Simulation summary

PBEsol on HSE06 geometries run on alpha-Al2O3 (R-3c), C on Al's site next to Ca on Al's site, charge -3, spin 1/2, about C1 symmetry, nucleus: O with 1 C at 1.41 Å, 2 Al at 1.85 to 1.92 Å and 1 Ca at 2.12 Å, 1.41 Å from the atom with the most spin finished: isotropic hyperfine interaction with the oxygen-17 nucleus = -10.3 MHz, ¹⁷O dipolar hyperfine coupling T (A∥ = a_iso + 2T) = -11.1 MHz, C_Q(¹⁷O) = -7.33 MHz, Voronoi atomic spin population ρ = 0.066 electrons